First-principles data

At the r²SCAN on HSE06 geometries level, Si on Hf's site next to Sn on Hf's site in monoclinic HfO2 [P21/c] (charge +1, spin 1/2, about C1 symmetry, nucleus: Sn with 6 O at 1.99 to 2.11 Å, part of the defect, 4.86 Å from the atom with the most spin) shows a net spin on the atom (in its Voronoi cell) of 0.000 electrons.
At the PBEsol on HSE06 geometries level, N_C-Ti_Si in 4H-SiC [P6_3mc, #186] (4H polytype, charge 0, spin 1/2, on the hexagonal site of C and the quasi-cubic site of Si, about Cs symmetry, nucleus: Si with 4 C at 1.85 to 1.91 Å, 3.22 Å from the atom with the most spin) shows a net spin on the atom (in its Voronoi cell) of 0.013 electrons.